bare (-111) surface of monoclinic HfO2, ligand transfer O* + WOF4 → O-WOF3* + F*, which hands F to a top Hf atom (originally bonded to 6 O), 1.31 nm² cell | HSE06-D3(BJ)//r2SCAN+rVV10 (remark: not checked against measurements; a higher saddle may lie on the way; the saddle covers only part of the step; the saddle may be that of another motion) | activation barrier (from the adsorbed state): 0.49 eV | transition-state energy (relative to the separated reactants): -2.84 eV | reverse barrier: 0.17 eV